Pd adatom on a freestanding 2H-MoSe₂ monolayer by rev-vdW-DF2 (remark: not checked against measurements) → formation energy when neutral (from fcc Pd) 1.85 eV
Y on S's site in free-standing monolayer 2H-WS2 by r2SCAN+rVV10 (remark: not checked against measurements) → formation energy when neutral (from hcp Y and α-S) 1.92 eV
vanadium on Mo's site beside an adatom of H in free-standing monolayer 2H-MoS2 by HSE06 hybrid DFT (remark: a hybrid suits the metal reservoir poorly; not checked against measurements) → formation energy when neutral (from bcc V, H2 gas and bcc Mo) 0.23 eV
adatom of O on free-standing monolayer WSe2 (2H) under 2% biaxial compression by rev-vdW-DF2 (remark: the same atoms are lower as another defect; not checked against measurements) → formation energy when neutral (from O2 gas) 0.41 eV
Y adatom on a freestanding 2H-MoTe₂ monolayer by r2SCAN+rVV10 (remark: not checked against measurements) → formation energy when neutral (from hcp Y) 2.28 eV
Cl adsorbed on free-standing single-layer GaSe by HSE06 hybrid DFT (remark: not checked against measurements) → formation energy when neutral (from Cl2 gas) 0.21 eV
Pd on Pt's site beside a vacancy of Se in free-standing monolayer 1T-PtSe2 by r2SCAN+rVV10 (remark: not checked against measurements) → formation energy when neutral (from fcc Pd, fcc Pt and solid Se) 2.26 eV
hydrogen atom replacing sulfur in a free-standing 1T-HfS₂ monolayer by HSE06 hybrid DFT (remark: depends on the cell's size; a lower bound, as the guest's own compounds aren't counted; not checked against measurements) → formation energy when neutral (Hf-rich, with H from H2 gas) 0.21 eV, formation energy when neutral (S-rich, with H from H2 gas) 2.87 eV
hafnium atom replacing zirconium in a free-standing 1T-ZrSe₂ monolayer by HSE06 hybrid DFT (remark: not checked against measurements) → formation energy when neutral (from hcp Hf and hcp Zr) 0.06 eV
magnesium atom replacing tin in a free-standing 1T-SnSe₂ monolayer by rev-vdW-DF2 (remark: not checked against measurements) → formation energy when neutral (from hcp Mg and α-Sn) -0.44 eV
an adatom of S on free-standing monolayer h-BN by HSE06 hybrid DFT (remark: not checked against measurements) → formation energy when neutral (from α-S) 2.26 eV